Crystal; Space group; Method; Result
Ba6Rh2PtAu; R3; DFT (r2SCAN); "nearest neighbours (Ba–Rh) 3.00 Å; nearest neighbours (Ba–Pt) 3.14 Å; nearest neighbours (Ba–Au) 3.29 Å"
C16H16O3; P-1; r2SCAN+rVV10; "nearest neighbours (C–H) 1.08 Å; nearest neighbours (C–C) 1.21 Å; nearest neighbours (C–O) 1.36 Å"
TlHg2CdF8; Pmmm; DFT (r2SCAN); "nearest neighbours (Cd–F) 2.35 Å; nearest neighbours (Hg–F) 2.40 Å; nearest neighbours (Tl–F) 2.40 Å"
RaLaNiRuO6; I-4; r2SCAN+U; "nearest neighbours (Ru–O) 1.97 Å; nearest neighbours (Ni–O) 2.08 Å; nearest neighbours (La–O) 2.50 Å; nearest neighbours (Ra–O) 2.75 Å"